Calculated properties

wurtzite GaAs (P63mc), (11-20) surface, 4.0 Å film by DFT-PBEsol → surface formation energy 0.53 J m-2 [expt.: GaAs (F-43m): surface energy = 0.73 J/m² (single crystal, (110) face, indentation bend fracture)]
Hf1 O4 Zr1 (I41/a) by DFT-PBEsol → mean atomic volume 11.0 Å³/atom
Lu2 Zn17 (R-3m) by DFT-PBEsol → formation energy from the elements -0.21 eV per atom
Cl5 Cr2 I1, 2D sheet by revPBE (remark: doubtful) → ionization potential (IP) 6.51 eV